Simulation summary

crystal  symmetry  case  functional  remark  computed Eg (direct) [eV]  expt.
CdI2  -  two-dimensional (2D) nanosheet, +3% in-plane biaxial strain  LDA  -  2.627  -
Cd5S4Se  Cm  biaxial ε∥ = +1%, (010) plane  r2SCAN  -  1.276  -
InBNP  P-6m2  -  HSE06@PBE  -  1.538  -
InScSeTe2  -  two-dimensional (2D) nanosheet  PBE  doubtful: the gap is so narrow that the bands may be crossed or inverted  0.607  -
AuSbSSe  R3m  -  PBE+D3  -  1.444  -
rock-salt CsCl  Fm-3m  -  GW (G0W0 from PBE)  -  7.654  CsCl (Pm-3m): band gap = 8.2 eV
Na2Ba2H3F3  P-4m2  -  HSE06@PBE  -  4.684  -
Si2GeO6  C2  -  PBE  -  4.704  -
SiGe  Amm2  biaxial ε∥ = +2.4%, (100) plane  PBE0  -  1.572  -
sinoite (Si2N2O)  -  biaxial ε∥ = +1.2%, (010) plane  PBE0@PBE  -  7.039  -
YLuAl2O6  P-3m1  -0.8% biaxial strain in the (0001) plane  HSE06@PBE  -  5.755  -
NaLuO2  R-3m  -  PBE  -  3.589  -
3R-MoS2  -  -  HSE06@PBE  -  2.385  -
AgNO3  R3m  -  GW (G0W0 from PBE)  -  4.443  -
Sn2GeSiO8  Pm  -1.5% biaxial strain in the (001) plane  PBEsol  -  1.681  -
CdMgZn2Se4  P-42m  biaxial ε∥ = +2.4%, (110) plane  PBEsol  -  0.872  -
SrZrO3  Imma  -  PBEsol  -  3.663  -
SrPbBr4  P4/nmm  -  LDA  -  2.679  -
CsPbBr3  Amm2  -  GW (G0W0 from PBE)  -  2.855  -
NaLaPI  P4/mmm  in the NaLaAsI lattice  GW (G0W0 from PBE)  -  0.569  -
In2GaP3  Cm  -  PBE0@PBE  -  2.284  -
Cu2ScGaO4  P-3m1  -  PBEsol  -  1.532  -
2H-WTe2  -  -  B3PW91  -  1.948  -
Mg4CuGaO6  P2/m  -  mBJ  -  1.197  -